At the DFT (PBEsol) level, Zn-doped polar orthorhombic Hf0.5Zr0.5O2 (Pca2₁) with Zn on 3.12% of cation sites and charge-compensating vacancies on 1.56% of O sites (mechanically free, single Zr16Hf15ZnO63 SQS, monodomain, long axis as 1, polarization as 3, sign of P taken from the fluorite reference) (remark: not checked against measurements) shows an elastic constant C11 of 353 GPa, an elastic constant C22 of 369 GPa, an elastic constant C33 of 370 GPa, an elastic constant C23 of 125 GPa, an elastic constant C13 of 111 GPa and an elastic constant C12 of 138 GPa. At the DFT-LDA level, wurtzite Al0.67Sc0.33N with Zn on 2.08% of the cation sites and Ti on 2.08% of the cation sites (stress-free, one quasi-random Al30Sc16TiZnN48 cell, single domain) (remark: not checked against measurements) shows an elastic constant C11 of 306 GPa, an elastic constant C12 of 161 GPa, an elastic constant C13 of 142 GPa, an elastic constant C33 of 177 GPa and an elastic constant C44 of 100 GPa. According to DFT-LDA, wurtzite GaN containing 16.7 at.% erbium relative to total cations (single-domain, fully relaxed Ga40Er8N48 supercell, one special quasi-random structure) (remark: not checked against measurements) has an elastic constant C11 of 296 GPa, an elastic constant C12 of 138 GPa, an elastic constant C13 of 119 GPa, an elastic constant C33 of 290 GPa and an elastic constant C44 of 77 GPa. According to DFT (PBEsol), wurtzite AlN containing 16.7 at.% gadolinium relative to total cations (single-domain (0001) epitaxial film, 0% biaxial strain, alloy modeled by one Al40Gd8N48 SQS) (remark: not checked against measurements) has an elastic constant C11 of 293 GPa, an elastic constant C12 of 132 GPa, an elastic constant C13 of 114 GPa, an elastic constant C33 of 276 GPa and an elastic constant C44 of 85 GPa.